{"formula": "HfZrO4", "sg": "Pc", "case": "C_O, O site, 2 Hf + 2 Zr neighbours at a mean 2.19 Å, net moment 1 μB at charge +5 and 0 μB at charge +4", "xc": "DD-r2SCAN", "remark": "it has rearranged away from the named sites; one charge is never the lowest (negative U); an unsure charge correction; a lower structure may be missing; such values missed their lab check", "emission width at 0 K (electron capture at charge +5) [eV]": 0.65}